When a CuInP2S6-type monolayer of CuGaP2S6 at the transition state of uniform polarization reversal (the polar form is taken with its dipole pointing up, doped by two symmetric gates, carriers at 300 K, atoms held fixed) is calculated with GGA-PBEsol (remark: not checked against measurements), the electronic free energy relative to its polar form with 10×10¹³ holes per cm² is 19.43 meV per 10-atom cell, the electronic free energy relative to its polar form with 3×10¹³ holes per cm² is 131.48 meV per 10-atom cell, the electronic free energy relative to its polar form with 1×10¹³ holes per cm² is 168.80 meV per 10-atom cell, the electronic free energy relative to its polar form with no carriers is 188.41 meV per 10-atom cell, the electronic free energy relative to its polar form with 1×10¹³ electrons per cm² is 186.13 meV per 10-atom cell and the electronic free energy relative to its polar form with 3×10¹³ electrons per cm² is 179.38 meV per 10-atom cell.